DFT results

monoclinic hafnium(IV) oxide (P21/c), substitutional W impurity at the Hf site adjacent to a substitutional Y impurity at the Hf site (W_Hf–Y_Hf), charge -1, spin 1, about C1 symmetry, nucleus: O with 2 Hf at 2.04 to 2.10 Å and 1 W at 2.07 Å, 2.07 Å from the atom with the most spin by DD-PBE0 on HSE06 geometries -> isotropic ¹⁷O hyperfine coupling a 2.34 MHz, axial ¹⁷O hyperfine coupling b (A∥ = a + 2b) -2.80 MHz, quadrupole coupling eQVzz/h of ¹⁷O -2.92 MHz, net spin on the atom (in its Voronoi cell) 0.082 electrons
alpha-aluminum(III) oxide, substitutional Ta impurity at the Al site (Ta_Al), charge -1, spin 3/2, about C3 symmetry, nucleus: O with 3 Al at 1.79 to 1.92 Å and 1 Ta at 2.11 Å, 2.11 Å from the atom with the most spin, mean of 3 alike by PBEsol on HSE06 geometries -> isotropic ¹⁷O hyperfine coupling a 1.53 MHz, axial ¹⁷O hyperfine coupling b (A∥ = a + 2b) 2.02 MHz, quadrupole coupling eQVzz/h of ¹⁷O 2.04 MHz, net spin on the atom (in its Voronoi cell) 0.142 electrons
monoclinic zirconium(IV) oxide (P21/c), substitutional Al impurity at the Zr site adjacent to a substitutional C impurity at the O site (Al_Zr–C_O), charge 0, spin 1/2, on the O site with 3 Zr at a mean 2.09 Å, about C1 symmetry, nucleus: O with 1 C at 1.45 Å and 3 Zr at 2.15 to 2.29 Å, 1.45 Å from the atom with the most spin by r²SCAN on HSE06 geometries (remark: this charge is never the stable one; in a test radical the isotropic part was over 25% off the all-electron value) -> isotropic ¹⁷O hyperfine coupling a -19.8 MHz, axial ¹⁷O hyperfine coupling b (A∥ = a + 2b) -12.4 MHz
monoclinic gallium sesquioxide, substitutional Ca impurity at the Ga site (Ca_Ga), charge +1, spin 1, on the Ga site with 6 O at a mean 2.00 Å, about C1 symmetry, nucleus: O with 3 Ga at 1.91 to 2.06 Å, 4.92 Å from the atom with the most spin by DD-PBE0 on HSE06 geometries -> isotropic ¹⁷O hyperfine coupling a -38.0 MHz, axial ¹⁷O hyperfine coupling b (A∥ = a + 2b) -31.4 MHz, quadrupole coupling eQVzz/h of ¹⁷O -2.49 MHz, net spin on the atom (in its Voronoi cell) 0.382 electrons
zircon-type hafnium(IV) silicate, substitutional Ni impurity at the Hf site (Ni_Hf), charge 0, spin 1, about C1 symmetry, nucleus: O with 1 Si at 1.61 Å, 1 Ni at 2.05 Å and 1 Hf at 2.21 Å, 2.05 Å from the atom with the most spin by r²SCAN on HSE06 geometries (remark: in a test radical the isotropic part was over 25% off the all-electron value) -> isotropic ¹⁷O hyperfine coupling a -26.3 MHz, axial ¹⁷O hyperfine coupling b (A∥ = a + 2b) -4.06 MHz
magnesium monoxide (MgO) (Fm-3m), substitutional Na impurity at the Mg site adjacent to a substitutional Ti impurity at the Mg site (Na_Mg–Ti_Mg), charge 0, spin 1/2, about Cs symmetry, nucleus: O with 1 Ti at 2.07 Å and 5 Mg at 2.12 to 2.18 Å, 2.07 Å from the atom with the most spin by PBEsol on HSE06 geometries -> isotropic ¹⁷O hyperfine coupling a 1.51 MHz, axial ¹⁷O hyperfine coupling b (A∥ = a + 2b) 0.43 MHz, quadrupole coupling eQVzz/h of ¹⁷O -0.37 MHz, net spin on the atom (in its Voronoi cell) 0.000 electrons
cubic yttrium sesquioxide, substitutional Al impurity at the Y site adjacent to a substitutional Zr impurity at the Y site (Al_Y–Zr_Y), charge 0, spin 1/2, on the Y site with 6 O at a mean 2.28 Å and the Y site with 6 O at a mean 2.28 Å, about C1 symmetry, nucleus: O with 1 Al at 1.83 Å and 3 Y at 2.40 to 2.46 Å, 2.42 Å from the atom with the most spin by PBEsol on HSE06 geometries -> isotropic ¹⁷O hyperfine coupling a -22.2 MHz, axial ¹⁷O hyperfine coupling b (A∥ = a + 2b) -1.16 MHz, quadrupole coupling eQVzz/h of ¹⁷O -2.14 MHz, net spin on the atom (in its Voronoi cell) 0.041 electrons
hafnium zirconate (HfZrO4) (Pc), substitutional Al impurity at the Hf site adjacent to a substitutional N impurity at the O site (Al_Hf–N_O), polar orthorhombic phase, Hf and Zr in alternate (001) planes, charge +3, spin 1/2, on the O site with 2 Hf and 1 Zr at a mean 2.11 Å, about C1 symmetry, nucleus: O with 1 Al at 1.89 Å, 1 Hf at 2.15 Å and 2 Zr at 2.23 to 2.28 Å, 2.61 Å from the atom with the most spin by PBEsol on HSE06 geometries -> isotropic ¹⁷O hyperfine coupling a -0.36 MHz, axial ¹⁷O hyperfine coupling b (A∥ = a + 2b) -2.06 MHz, quadrupole coupling eQVzz/h of ¹⁷O -1.75 MHz, net spin on the atom (in its Voronoi cell) 0.012 electrons
low quartz (silicon(IV) oxide), substitutional Ga impurity at the Si site adjacent to a Na interstitial (Ga_Si–Na_i), charge +1, spin 1/2, about C1 symmetry, nucleus: O with 1 Si at 1.70 Å and 1 Ga at 1.97 Å, with the most spin by HSE (remark: HSE06, which gave the structure, may spread the hole too far) -> isotropic ¹⁷O hyperfine coupling a -48.8 MHz, axial ¹⁷O hyperfine coupling b (A∥ = a + 2b) -125 MHz, quadrupole coupling eQVzz/h of ¹⁷O -13.1 MHz, field-gradient asymmetry η 0.57, net spin on the atom (in its Voronoi cell) 0.825 electrons, net s spin on the atom (in its PAW sphere) 0.012 electrons
wurtzite ZnO (P63mc), Ir on Zn's site, charge +1, spin 1, about Cs symmetry, nucleus: O with 4 Zn at 1.96 to 1.97 Å, 5.11 Å from the atom with the most spin, mean of 2 alike by PBEsol on HSE06 geometries -> isotropic ¹⁷O hyperfine coupling a -6.19 MHz, axial ¹⁷O hyperfine coupling b (A∥ = a + 2b) -0.63 MHz, quadrupole coupling eQVzz/h of ¹⁷O -0.14 MHz, net spin on the atom (in its Voronoi cell) 0.009 electrons